First-principles data

Formula	Space group	Case	Theory	Remark	Result
reaction Ni(acac)* + O* → Ni(CH3C(O)CHC(CH2)O)* + OH* on Ni(111)	-	acac: acetylacetonate	rev-vdW-DF2	the barrier may be too low, as DFT didn't follow the whole path	transition-state C–H bond length for the bond being broken 1.49 Å; d(H–O) at the transition state for the incipient bond 1.14 Å; magnitude of the imaginary frequency at the transition state in the rigid-slab approximation 790 1/cm; Bader charge on the adsorbate in the transition state (net) -0.90 e; E_ZPE(TS) − E_ZPE(IS) -0.17 eV
Ti(C2H5)CpCl2 adsorbed on Al-terminated γ-TiAl(110)	-	-	rev-vdW-DF2	-	d_min(Ti_ads-Ti_surf) 2.68 Å; shortest adsorbate-to-substrate Ti–Al bond distance 2.74 Å; shortest adsorbate-to-substrate C–Al bond distance 2.17 Å; shortest adsorbate-to-substrate Cl–Al bond distance 2.39 Å; maximum Ti-C bond length within the adsorbate 2.66 Å; Ti-H bond length of the adsorbed species 2.10 Å
indium gallium oxide (amorphous, 1 In per 1 Ga)	-	O atom (bonded to 3 In at 2.03 to 2.14 Å), defect-free, melt-quenched sample 3	LAK on r2SCAN geometries	such values missed their lab check; a learned potential made the glass	¹⁷O quadrupole coupling constant (C_Q) 3.93 MHz
Sn at a (10-12)[1-210] STGB in hcp Ru	-	on Ru sites, solute coverage 5.84 atoms/nm²	r2SCAN	-	minimum Sn–Ru separation 2.65 Å; shortest tin-tin distance 2.70 Å; net Bader charge of the Sn solute atom 0.44 e; expansion normal to the boundary relative to the clean boundary 0.33 Å
α-aluminium oxide	R-3c, no. 167	antimony incorporated on the aluminum sublattice, charge -2, atom: O with 3 Al at 1.81 to 1.91 Å, 1 Sb at 2.10 Å and 1 O at 2.30 Å, 2.1 Å from the defect	r2SCAN	-	ground-state partial charge on oxygen from Bader analysis -1.60 e; Bader charge difference Δq of O (defective minus pristine crystal) 0.07 e
gas-phase reaction SiH3OCH(CH3)2 → CH3C(CH3)O + SiH4	-	-	PBE0-D3(BJ)	the same calculation in ωB97M-V missed its lab check on main-group barriers	enthalpy of activation at 298 K for a single step 265.9 kJ/mol; activation entropy at 298 K and 1 bar (one step) -17 J/(mol K)
clean ruthenium (0001) versus OH-terminated amorphous SiO₂ (4.1 OH/nm²)	-	initial uptake of RuO4 after the inhibitor N,N-dimethylaniline (100 Pa; a layer with a one-molecule gap in each cell wherever it stays), precursor gas at 10 Pa	transition-state theory on optB88-vdW//r2SCAN+rVV10 (no better than guessing on published processes)	r2SCAN+rVV10 missed its lab check on sticking probabilities; first steps on ideal surfaces, not a film's selectivity; one patch of a glass that a learned potential made; the limits are for a further step that takes 1 s or no time; the slab has a lower form; this approach missed its lab check on selectivity; uptake on Ru(0001) may be too high	lower limit of log_10[R_uptake(Ru(0001))/R_uptake(SiO₂)] at 150 °C 10.1; lower limit of log_10[R_uptake(Ru(0001))/R_uptake(SiO₂)] at 250 °C 9.0; lower limit of log_10[R_uptake(Ru(0001))/R_uptake(SiO₂)] at 350 °C 8.2; upper bound for the uptake rate on Ru(0001) relative to that on SiO₂, as log10, at 150 °C 22.2; upper bound for the uptake rate on Ru(0001) relative to that on SiO₂, as log10, at 250 °C 21.1; upper bound for the uptake rate on Ru(0001) relative to that on SiO₂, as log10, at 350 °C 20.3
B4 Al₀.₈₃Sc₀.₁₇N with 4.17% cation deficiency and 4.17% nitrogen deficiency in the form of charge-compensating vacancies	-	single-domain, fully relaxed Al₃₈Sc₈N₄₆ supercell, one special quasi-random structure	HSE06	-	stiffness coefficient C11 304 GPa; stiffness coefficient C12 133 GPa; stiffness coefficient C13 110 GPa; stiffness coefficient C33 210 GPa; stiffness coefficient C44 99 GPa